| Compound | Case | Theory | Remark | In 1s binding energy shift without final-state effects, relative to the In average in the defect-free film [eV] | Defect-induced initial-state shift in the In 1s binding energy of the same atom [eV] |
|---|---|---|---|---|---|
| amorphous In2O3 | In atom (bonded to 6 O; 3.60 Å from the defect) at interstitial H (charge -1; as H on metal; nearest metals In at 1.8 Å, In at 1.9 Å, In at 3.2 Å, In at 3.3 Å and In at 3.4 Å) | r2SCAN meta-GGA | not checked against measurements; a learned potential made the glass; usually not the lowest form at this charge; includes a lasting rearrangement of the glass; without the cell's charged background, about 0.2 eV higher per unit of positive charge; with the core hole its sign may differ | -0.54 | -0.42 |
| amorphous In-Ga-Zn-O (In:Ga:Zn = 3:1:2) | In atom (bonded to 6 O; 3.88 Å from the defect) at an O vacancy (charge +2; the missing O was bonded to 2 In, 1 Ga and 1 Zn; nearest metals In at 2.1 Å, In at 2.3 Å, Ga at 2.4 Å, Zn at 2.9 Å and Ga at 3.3 Å) | r2SCAN meta-GGA | not checked against measurements; a learned potential made the glass; includes a lasting rearrangement of the glass; without the cell's charged background, about 0.2 eV higher per unit of positive charge; with the core hole its sign may differ | 0.06 | 0.06 |
| low-density a-InGaZnO$_4$ (ρ = 4.75 g/cm³) | In atom (bonded to 6 O; 3.47 Å from the defect) at interstitial H (charge -1; as H on metal; nearest metals Ga at 1.7 Å, Zn at 1.8 Å, Ga at 3.1 Å, In at 3.4 Å and In at 3.5 Å) | r2SCAN meta-GGA | not checked against measurements; a learned potential made the glass; usually not the lowest form at this charge; without the cell's charged background, about 0.2 eV higher per unit of positive charge; with the core hole its sign may differ | -0.02 | -0.40 |
| amorphous In-Ga-Zn-O (In:Ga:Zn = 3:2:1) | In atom (bonded to 6 O; 3.08 Å from the defect) at interstitial H (charge -1; as H on metal; nearest metals Ga at 1.8 Å, In at 2.0 Å, Zn at 2.4 Å, In at 2.5 Å and Ga at 2.8 Å) | r2SCAN meta-GGA | not checked against measurements; a learned potential made the glass; usually not the lowest form at this charge; includes a lasting rearrangement of the glass; without the cell's charged background, about 0.2 eV higher per unit of positive charge; with the core hole its sign may differ | 0.06 | -0.10 |